Computed values

Crystal; Space group; System; Theory; Binding energy E_b of one inserted H atom [eV]; ΔV on adding one H atom [Å^3]; Δμ_tot of the cell upon incorporation of a single H atom [Bohr magnetons]
SrYAl6; P4/nmm; interstitial H; DFT (r2SCAN); 0.46; -1.9; 0.00